compound; space group; theory; result
orthorhombic CaB2S4; Pbcn, orthorhombic; r²SCAN; "root mean square displacement (RMSD) of S along the crystallographic a axis at 298 K 0.103 Å; root-mean-square displacement of sulfur atoms along b at 298 K 0.105 Å; root-mean-square displacement of sulfur along the c axis at 298 K 0.183 Å"
Tl3Sc3PaS8; R-3m; r²SCAN+rVV10; "root-mean-square displacement of sulfur along the c axis at 298 K 0.105 Å; root-mean-square displacement of sulfur perpendicular to the c axis at 298 K 0.096 Å"
orthorhombic GdSI; Pmmn, orthorhombic; r²SCAN+rVV10; "root mean square displacement (RMSD) of Gd along the crystallographic a axis at 298 K 0.092 Å; root-mean-square displacement of gadolinium atoms along b at 298 K 0.091 Å; root-mean-square displacement of gadolinium along the c axis at 298 K 0.140 Å; root mean square displacement (RMSD) of S along the crystallographic a axis at 298 K 0.099 Å; root-mean-square displacement of sulfur atoms along b at 298 K 0.083 Å; root-mean-square displacement of sulfur along the c axis at 298 K 0.143 Å"
orthorhombic Sr2MgP2; Cmc21, orthorhombic; r²SCAN+rVV10; "root mean square displacement (RMSD) of P along the crystallographic a axis at 298 K 0.084 Å; root-mean-square displacement of phosphorus atoms along b at 298 K 0.094 Å; root-mean-square displacement of phosphorus along the c axis at 298 K 0.099 Å"
hexagonal RbCd(CO3)F; P-6c2, hexagonal; r²SCAN; "root-mean-square displacement of oxygen along the c axis at 298 K 0.151 Å; root-mean-square displacement of oxygen perpendicular to the c axis at 298 K 0.113 Å; root-mean-square displacement of fluorine along the c axis at 298 K 0.099 Å; root-mean-square displacement of fluorine perpendicular to the c axis at 298 K 0.177 Å"
BaCaMgSbP; Cmc21; r²SCAN+rVV10; "root mean square displacement (RMSD) of P along the crystallographic a axis at 298 K 0.087 Å; root-mean-square displacement of phosphorus atoms along b at 298 K 0.103 Å; root-mean-square displacement of phosphorus along the c axis at 298 K 0.122 Å"
monoclinic Ca2HfVO6; P21/c, monoclinic; r²SCAN+U; "root mean square displacement (RMSD) of V along the crystallographic a axis at 298 K 0.058 Å; root-mean-square displacement of vanadium atoms along b at 298 K 0.061 Å; root-mean-square displacement of vanadium along the c axis at 298 K 0.058 Å; root mean square displacement (RMSD) of O along the crystallographic a axis at 298 K 0.079 Å; root-mean-square displacement of oxygen atoms along b at 298 K 0.079 Å; root-mean-square displacement of oxygen along the c axis at 298 K 0.080 Å"
monoclinic hafnium molybdate; C2/c, monoclinic; r²SCAN; "root mean square displacement (RMSD) of O along the crystallographic a axis at 298 K 0.107 Å; root-mean-square displacement of oxygen atoms along b at 298 K 0.105 Å; root-mean-square displacement of oxygen along the c axis at 298 K 0.104 Å"